Computed values

ordered MnSe<sub>0.5</sub>Te<sub>0.5</sub> (R3m, rhombohedral) by PBE (remark: not the ground state) -> net magnetization 2.47 μ_B/atom